First-principles data

1. Pd$_{4}$Sr$_{2}$As$_{3}$ (I$\bar{4}$m2), $\mathrm{Co_{Pd}}$ center (3-fold site), 1 of 20 replaced: DFT (r2SCAN) density of states within about 0.4 eV of the Fermi level 0.427 states/eV per atom
2. Ti4AgZn (P4/mmm), (110) surface, 4.2 Å film: hybrid DFT (HSE06) calculated band gap 0.00 eV
3. Cu$_{2}$Nb (P6$_{3}$/mmc): DFT (r2SCAN) lattice constant a 4.857 Å, lattice constant c 7.958 Å
4. Ga$_{5}$Zn$_{2}$Ag$_{4}$(001) surface (C2/m), 18.9 Å thick layer: r²SCAN+SOC density of states within about 0.2 eV of the Fermi level 0.324 states/eV per atom